DFT results

| Formula | Symmetry | Method | Formation energy [eV/atom] |
|---|---|---|---|
| HfSnO4 | C2/c, monoclinic | rev-vdW-DF2 | -2.8 |
| ErScO2 | R-3m, rhombohedral | SevenNet-l3i5 (machine-learned potential) | -2.9 |
| VTaP2 | Imm2, orthorhombic | r2SCAN | -0.9 |
| CsAlS2 | Ama2, orthorhombic | r2SCAN | -1.6 |